Calculated properties

With DFT (r2SCAN), we obtain for the (02-21) surface of K8HfNb7O24 (R3m) a surface energy of 0.99 J/m2. Calculations on NbTi2ScZn2O10(1 2 0) (No. 57) with DFT (r2SCAN) yield a surface energy of 0.88 J/m2. With DFT (r2SCAN), we obtain for CdSrO2(10-14) (No. 166) a surface energy of 0.62 J/m2. With DFT (r2SCAN), we obtain for ThCo2PrLaSrO8(0 1 0) (No. 8) a surface energy of 1.22 J/m2. With DFT (r2SCAN), we obtain for barium cerate(0 0 1) (No. 74) a surface energy of 0.92 J/m2. With r2SCAN+rVV10, we obtain for TiYLaLiO5Cl(0 0 1) (No. 129) a surface energy of 0.25 J/m2. With r2SCAN+rVV10, we obtain for Cd7Hg3F20(0 1 0) (No. 12) a surface energy of 0.76 J/m2. With DFT (r2SCAN), we obtain for InAu3Pt4(1 1 3) (No. 123) a surface energy of 1.35 J/m2.